[PBEsol] Ca₃SSe₂ (#164): elastic Debye temperature = 368.1 K
[PBEsol] MgTi₂Ir (#225): elastic Debye temperature = 307.4 K
[PBEsol] Ca₄N₂HI (#166): elastic Debye temperature = 410.1 K
[PBEsol] Ni₂WCu (#123): elastic Debye temperature = 398.0 K
[PBEsol] LaPt2Ga (R-3m): elastic Debye temperature = 212.1 K
[PBEsol] MgIn₂SiO₆ (#148): elastic Debye temperature = 592.2 K
[PBEsol] Zr₂AgAl (#123): elastic Debye temperature = 335.9 K
[r²SCAN] B1 YSb (remark: doubtful): elastic Debye temperature = 279.1 K
[rVV10+SOC] Ga₃AlP₂Sb₂ (#35): elastic Debye temperature = 311.4 K
[PET-OMat-S (machine-learned potential)] InGa5NPSb4 (Pmm2): elastic Debye temperature = 272.6 K
[HSE06] TiMnGa (#107): elastic Debye temperature = 527.4 K
[optPBE-vdW] RbCdP (#129): elastic Debye temperature = 202.6 K